DFT results

Task: estimate the r²SCAN + T-matrix and Boltzmann transport result for a Ge-for-Sn substitution (Ge(Sn)) in rutile SnO2 (neutral defects at 1e20 cm⁻³) (remark: this method missed its lab check).
Answer: lattice thermal conductivity perpendicular to the c axis at 300 K 37.1 W m-1 K-1 and lattice thermal conductivity along the c axis at 300 K 53.7 W m-1 K-1

Q: What does r²SCAN + T-matrix and Boltzmann transport give for Ru on Si's site in 4H-SiC [P63mc] (4H polytype, hexagonal (h) Si site, neutral, 1e20 defects/cm³) (remark: this method missed its lab check)?
A: The lattice thermal conductivity perpendicular to the c axis at 300 K is 182 W m-1 K-1 and the lattice thermal conductivity along the c axis at 300 K is 159 W m-1 K-1.

Task: estimate the r²SCAN + T-matrix and Boltzmann transport result for interstitial O in wurtzite GaN [P63mc] (charge -2, no free-carrier scattering, averaged over directions) (remark: this method missed its lab check on dopants that give free carriers; the defect's scattering is probably a little low).
Answer: lattice thermal conductivity at 300 K for a defect concentration of 1 × 10¹⁷ cm⁻³ 240 W m-1 K-1, κ_lat(300 K) at a defect concentration of 1×10¹⁸ cm⁻³ 235 W m-1 K-1, phonon thermal conductivity at 300 K and a defect density of 1 × 10¹⁹ cm⁻³ 196 W m-1 K-1, phonon thermal conductivity at 300 K and a defect density of 1 × 10²⁰ cm⁻³ 97.1 W m-1 K-1 and κ_L at 300 K with 1 × 10²¹ defects/cm³ 31.7 W m-1 K-1

Q: What does HSE06 (partly with r²SCAN force constants) + T-matrix and Boltzmann transport give for Cu on Ge's site in diamond-cubic Ge [Fd-3m] (charge -3, no free-carrier scattering) (remark: the same calculation in r2SCAN missed its lab check on dopants that give free carriers; from a small supercell, whose images affect the defect strongly)?
A: The lattice thermal conductivity at 300 K for a defect concentration of 1 × 10¹⁷ cm⁻³ is 66.4 W m-1 K-1, the κ_lat(300 K) at a defect concentration of 1×10¹⁸ cm⁻³ is 65.7 W m-1 K-1, the phonon thermal conductivity at 300 K and a defect density of 1 × 10¹⁹ cm⁻³ is 60.1 W m-1 K-1, the phonon thermal conductivity at 300 K and a defect density of 1 × 10²⁰ cm⁻³ is 41.0 W m-1 K-1 and the κ_L at 300 K with 1 × 10²¹ defects/cm³ is 17.8 W m-1 K-1.

Task: estimate the r²SCAN + T-matrix and Boltzmann transport result for a W interstitial (W(i)) in GaAs (neutral defects at 1e20 cm⁻³) (remark: this method missed its lab check).
Answer: κ_L (300 K, boundary MFP 20 nm) 4.61 W m-1 K-1, κ_L (300 K, boundary MFP 100 nm) 7.75 W m-1 K-1 and κ_L (300 K, boundary MFP 1000 nm) 11.9 W m-1 K-1

Task: estimate the PBEsol (partly with r²SCAN force constants) + T-matrix and Boltzmann transport result for a Mn-for-Si substitution (Mn(Si)) in beta-Si3N4 [P63/m, #176] (q = -2, S = 5/2, n_def = 1×10²⁰ cm⁻³, without phonon–carrier scattering, orientational average) (remark: the same calculation in r2SCAN missed its lab check on dopants that give free carriers; the defect's scattering is probably a little low; leaves out scattering by the defect's spin or reorientation; may not be converged in the phonon mesh; this method makes the pure crystal's conductivity far too high).
Answer: κ_L (300 K, defect IFC perturbation only) 72.9 W m-1 K-1

Q: What does HSE06 (partly with r²SCAN force constants) + T-matrix and Boltzmann transport give for a Sn-for-Al substitution (Sn(Al)) in B3 AlP ([defect] = 1×10²⁰ cm⁻³, q = +1, ignoring scattering from mobile carriers) (remark: the same calculation in r2SCAN missed its lab check on dopants that give free carriers; the defect's scattering is probably a little low)?
A: The κ_L (300 K, boundary MFP 20 nm) is 11.2 W m-1 K-1, the κ_L (300 K, boundary MFP 100 nm) is 21.8 W m-1 K-1 and the κ_L (300 K, boundary MFP 1000 nm) is 33.2 W m-1 K-1.

Task: estimate the HSE06 (partly with r²SCAN force constants) + T-matrix and Boltzmann transport result for a Ti-for-Zn substitution (Ti(Zn)) in ZnO ([defect] = 1×10²⁰ cm⁻³, q = +2, ignoring scattering from mobile carriers) (remark: the same calculation in r2SCAN missed its lab check on dopants that give free carriers; the defect's scattering is probably a little low).
Answer: lattice thermal conductivity perpendicular to the c axis at 300 K 41.4 W m-1 K-1 and lattice thermal conductivity along the c axis at 300 K 41.2 W m-1 K-1

Q: What does HSE06 (partly with r²SCAN force constants) + T-matrix and Boltzmann transport give for a C-for-In substitution (C(In)) in InP (neutral, off-center C, 1 unpaired electron, defect concentration 1×10²⁰ cm⁻³) (remark: the same calculation in r2SCAN missed its lab check; leaves out scattering by the defect's spin or reorientation)?
A: The lattice thermal conductivity at 300 K with defect scattering from the mass difference only is 36.9 W m-1 K-1 and the κ_L (300 K, defect IFC perturbation only) is 23.8 W m-1 K-1.

Task: estimate the PBEsol (partly with r²SCAN force constants) + T-matrix and Boltzmann transport result for an As-for-Al substitution (As(Al)) in AlN ([defect] = 1×10²⁰ cm⁻³, q = +2, ignoring scattering from mobile carriers) (remark: the same calculation in r2SCAN missed its lab check on dopants that give free carriers; the defect's scattering is probably a little low).
Answer: lattice thermal conductivity perpendicular to the c axis at 300 K 166 W m-1 K-1 and lattice thermal conductivity along the c axis at 300 K 159 W m-1 K-1

Q: What does r²SCAN + T-matrix and Boltzmann transport give for a Sb-for-In substitution (Sb(In)) in c-In2O3 (In position of site symmetry S6, defect charge +2, defect density 1E20/cm³, electron-phonon scattering not included) (remark: this method missed its lab check on dopants that give free carriers; the defect's scattering is probably a little low)?
A: The κ_L (300 K, defect IFC perturbation only) is 12.8 W m-1 K-1.

Q: What does HSE06 (partly with r²SCAN force constants) + T-matrix and Boltzmann transport give for a Sn-for-B substitution (Sn(B)) in c-BAs ([defect] = 1×10²⁰ cm⁻³, q = +1, ignoring scattering from mobile carriers) (remark: the same calculation in r2SCAN missed its lab check on dopants that give free carriers; from a small supercell, whose images affect the defect strongly)?
A: The κ_L (300 K, boundary MFP 20 nm) is 18.5 W m-1 K-1, the κ_L (300 K, boundary MFP 100 nm) is 46.9 W m-1 K-1 and the κ_L (300 K, boundary MFP 1000 nm) is 86.5 W m-1 K-1.

Q: What does HSE06 (partly with r²SCAN force constants) + T-matrix and Boltzmann transport give for a vacancy on the In sublattice of GaInZnO4 [R3m, #160] (orientationally averaged, ordered configuration, -3 charge state, without scattering by free carriers) (remark: the same calculation in r2SCAN missed its lab check on dopants that give free carriers; the defect's scattering is probably a little low; the real, disordered material conducts heat much less well; a lower structure may have been missed; this charge state may not be the stable one)?
A: The lattice thermal conductivity at 300 K for a defect concentration of 1 × 10¹⁷ cm⁻³ is 25.4 W m-1 K-1, the κ_lat(300 K) at a defect concentration of 1×10¹⁸ cm⁻³ is 25.2 W m-1 K-1, the phonon thermal conductivity at 300 K and a defect density of 1 × 10¹⁹ cm⁻³ is 23.9 W m-1 K-1, the phonon thermal conductivity at 300 K and a defect density of 1 × 10²⁰ cm⁻³ is 17.2 W m-1 K-1 and the κ_L at 300 K with 1 × 10²¹ defects/cm³ is 7.45 W m-1 K-1.

Q: What does HSE06 (partly with r²SCAN force constants) + T-matrix and Boltzmann transport give for a Pt interstitial (Pt(i)) in Si (neutral defects at 1e20 cm⁻³) (remark: the same calculation in r2SCAN missed its lab check; from a small supercell, whose images affect the defect strongly; rough, as an atom is too loosely held to be harmonic)?
A: The κ_L (300 K, boundary MFP 20 nm) is 12.7 W m-1 K-1, the κ_L (300 K, boundary MFP 100 nm) is 22.9 W m-1 K-1 and the κ_L (300 K, boundary MFP 1000 nm) is 32.2 W m-1 K-1.

Task: estimate the HSE06 (partly with r²SCAN force constants) + T-matrix and Boltzmann transport result for a Sr-for-Al substitution (Sr(Al)) in corundum (Al2O3) (off-centre Sr configuration, q = -1, n_def = 1 × 10^20 cm^-3, phonon–electron scattering omitted, directional avg.) (remark: the same calculation in r2SCAN missed its lab check on dopants that give free carriers).
Answer: lattice thermal conductivity at 300 K with defect scattering from the mass difference only 30.9 W m-1 K-1

Q: What does PBEsol (partly with r²SCAN force constants) + T-matrix and Boltzmann transport give for a Sb-for-In substitution (Sb(In)) in InN (+2 charge state, excluding phonon scattering by free carriers, isotropic average) (remark: the same calculation in r2SCAN missed its lab check on dopants that give free carriers; the defect's scattering is probably a little low; the host's gap nearly or wholly closes in this functional)?
A: The lattice thermal conductivity at 300 K for a defect concentration of 1 × 10¹⁷ cm⁻³ is 112 W m-1 K-1, the κ_lat(300 K) at a defect concentration of 1×10¹⁸ cm⁻³ is 111 W m-1 K-1, the phonon thermal conductivity at 300 K and a defect density of 1 × 10¹⁹ cm⁻³ is 105 W m-1 K-1, the phonon thermal conductivity at 300 K and a defect density of 1 × 10²⁰ cm⁻³ is 76.9 W m-1 K-1 and the κ_L at 300 K with 1 × 10²¹ defects/cm³ is 35.3 W m-1 K-1.